{"compound": "silicon (Si)", "space_group": "Fd-3m", "system": "ordered alloy with Mg substituting for 1 of 16 Si atoms, electrically neutral F-43m cell of Si15Mg, shear loading along [11-2] on (111), fully relaxed apart from the imposed shear", "method": "r²SCAN", "elastic strain energy per atom at a shear strain of 21% [meV per atom]": 85.6, "elastic strain energy per atom at a shear strain of 24.5% [meV per atom]": 111.7, "elastic strain energy per atom at a shear strain of 28% [meV per atom]": 140.0, "elastic strain energy per atom at a shear strain of 31.5% [meV per atom]": 168.6, "elastic strain energy per atom at a shear strain of 35% [meV per atom]": 196.6, "elastic strain energy per atom at a shear strain of 38.5% [meV per atom]": 224.6}